Within r2SCAN, a Ga(Sn) center in Sn2LaBa3O9 (P-3m1, #164) (1 in every 4 substituted) is found to have a lattice constant a of 6.006 Å, a lattice constant c of 7.487 Å, a mean distance from the doped site to its 6 nearest neighbours of 2.001 Å and a change in volume per atom of -1.861 %.

An O(H) center (1-fold site) in Rh3Ca4H12 (Im-3m, #229) (1 in every 24 substituted) was studied in r2SCAN, where its lattice constant a equals 7.247 Å, its mean distance from the doped site to its nearest neighbour equals 2.098 Å and its change in volume per atom equals -0.248 %.

Within r2SCAN, GaAg3Au3 (P6_3/m, #176) is found to have a lattice constant a of 7.635 Å and a lattice constant c of 4.762 Å.

CsPo (P63/mmc) was studied in r2SCAN, where its lattice constant a equals 6.316 Å, its lattice constant c equals 6.447 Å, its density equals 5.098 g/cm³, its mean distance to the nearest neighbour equals 3.605 Å and its shortest distance between two atoms equals 3.223 Å.